rVV10 run on trigonal Ga2Co2Se5 in P-3m1 finished: density of states within about 0.2 eV of the Fermi level = 0.250 states/eV per atom, spin polarisation near the Fermi level = 87.30 %, largest spin moment on one atom = 1.026 μB, magnetocrystalline anisotropy (positive for an easy axis) = -0.008 meV/atom, magnetocrystalline anisotropy per volume (positive for an easy axis) = -0.063 MJ/m³, orbital moment of the most magnetic element = 0.069 μB
LDA run on monoclinic Ni3Te4 in C2/m finished: density of states within about 0.2 eV of the Fermi level = 0.581 states/eV per atom
WC run on monoclinic Mo3Ta4 in C2/m finished: density of states within about 0.2 eV of the Fermi level = 0.699 states/eV per atom
LDA run on Zr2PbC in P63/mmc finished: density of states within about 0.2 eV of the Fermi level = 0.434 states/eV per atom
HSE06 run on SrCuSe2 in Cmcm, +2.4% biaxial strain in the (001) plane finished: density of states within about 0.2 eV of the Fermi level = 0.088 states/eV per atom
SOGGA run on V3NbW2Ag2 in Pmm2, at 3 GPa finished: density of states within about 0.2 eV of the Fermi level = 1.016 states/eV per atom
PBEsol run on orthorhombic InAu in Pnma, +1.2% uniaxial strain along [100] finished: density of states within about 0.2 eV of the Fermi level = 0.287 states/eV per atom, energy relative to the unstrained cell = 0.600 meV/atom, uniaxial stress, positive in tension = 0.735 GPa
r2SCAN run on rhombohedral Ga3Zn3Cd2 in R32 finished: density of states within about 0.2 eV of the Fermi level = 0.326 states/eV per atom
PBEsol run on rhombohedral In4BN2As3 in R3m finished: density of states within about 0.2 eV of the Fermi level = 0.175 states/eV per atom
optPBE-vdW run on D022 Al3V finished: density of states within about 0.2 eV of the Fermi level = 0.249 states/eV per atom, mean Fermi velocity = 2.043 10⁵ m/s
AM05 run on Sc3RhNi2Ge3 in Amm2, +6.75% shear strain between [001] and [010] finished: density of states within about 0.2 eV of the Fermi level = 0.515 states/eV per atom
LDA run on CoNiInSb in Pmma, -1.5% biaxial strain in the (100) plane finished: density of states within about 0.2 eV of the Fermi level = 0.765 states/eV per atom, largest spin moment on one atom = 0.000 μB, spin polarisation near the Fermi level = -34.41 %
r2SCAN run on trigonal Al3PtNi2 in P3m1, -1% biaxial strain in the (10-10) plane finished: density of states within about 0.2 eV of the Fermi level = 0.454 states/eV per atom, energy relative to the unstrained cell = 2.161 meV/atom, mean in-plane stress, positive in tension = -2.693 GPa
r2SCAN run on hexagonal ordered W0.8Mo0.2N in P-6m2, -1% biaxial strain in the (11-20) plane finished: density of states within about 0.2 eV of the Fermi level = 0.519 states/eV per atom, energy relative to the unstrained cell = 5.515 meV/atom, mean in-plane stress, positive in tension = -8.338 GPa
BEEF-vdW run on orthorhombic Ti4Zr2GeAs2 in Amm2, at 4.5 GPa finished: density of states within about 0.2 eV of the Fermi level = 0.516 states/eV per atom
AM05 run on tetragonal Ru4VTi3 in P4/mmm finished: density of states within about 0.2 eV of the Fermi level = 0.575 states/eV per atom
AM05 run on tetragonal Ta2Ti2N3 in I4/mmm, on the lattice of Ti2W2N3 finished: density of states within about 0.2 eV of the Fermi level = 0.469 states/eV per atom
AM05 run on bcc Mo, -2.25% biaxial strain in the (111) plane, other dimensions held finished: density of states within about 0.2 eV of the Fermi level = 0.596 states/eV per atom, mean Fermi velocity = 8.409 10⁵ m/s, energy relative to the unstrained cell = 32.78 meV/atom, mean in-plane stress, positive in tension = -16.26 GPa
HSE06 run on rhombohedral WSi3C4 in R3m finished: density of states within about 0.2 eV of the Fermi level = 0.128 states/eV per atom
rSCAN run on hexagonal RuSi in P6_3/mmc finished: density of states within about 0.2 eV of the Fermi level = 0.491 states/eV per atom
optB86b-vdW run on monoclinic Al5Cu2NiRh2 in Cm finished: density of states within about 0.2 eV of the Fermi level = 0.404 states/eV per atom
PBEsol run on orthorhombic PbV3C in Cmcm, at 16 GPa finished: density of states within about 0.2 eV of the Fermi level = 0.703 states/eV per atom
LDA run on hexagonal Pd5Co in P-6m2, +1.6% biaxial strain in the (0001) plane finished: density of states within about 0.2 eV of the Fermi level = 1.528 states/eV per atom, spin polarisation near the Fermi level = -34.45 %, largest spin moment on one atom = 2.010 μB, orbital moment of the most magnetic element = 0.135 μB
LDA run on tetragonal Rh4Cr3 in I4/mmm finished: density of states within about 0.2 eV of the Fermi level = 0.995 states/eV per atom
r²SCAN-L run on cubic SnNb3 (remark: doubtful: the cells may differ in a second way, such as a distortion that only some of them made, so their differences needn't come from the stated change) finished: density of states within about 0.2 eV of the Fermi level = 1.460 states/eV per atom
PBEsol+SOC run on hexagonal Cu2Co3Ho in P6/mmm finished: density of states within about 0.2 eV of the Fermi level = 1.641 states/eV per atom, largest spin moment on one atom = 3.428 μB, largest orbital moment on one atom, in size = 3.892 μB
LAK run on tetragonal FeTa5 in P4/mmm finished: density of states within about 0.2 eV of the Fermi level = 0.827 states/eV per atom, spin polarisation near the Fermi level = 4.89 %, largest spin moment on one atom = 2.060 μB
r2SCAN run on cubic AlCr4Mn in F-43m, on the lattice of WCr4Al finished: density of states within about 0.2 eV of the Fermi level = 0.735 states/eV per atom, spin polarisation near the Fermi level = 27.94 %, largest spin moment on one atom = 3.159 μB
rev-vdW-DF2 run on 1T-TiSe2 in P-3m1 finished: density of states within about 0.2 eV of the Fermi level = 0.335 states/eV per atom, mean Fermi velocity = 3.755 10⁵ m/s
LDA run on Ti2ZrSe2Te4 in P3m1, -0.8% biaxial strain in the (0001) plane finished: density of states within about 0.2 eV of the Fermi level = 0.789 states/eV per atom
WC run on MgCa in Pm-3m finished: density of states within about 0.2 eV of the Fermi level = 0.913 states/eV per atom
r2SCAN run on rhombohedral NiIrSi4 in R-3m, +1.6% uniaxial strain along [0001], other dimensions held finished: density of states within about 0.2 eV of the Fermi level = 0.188 states/eV per atom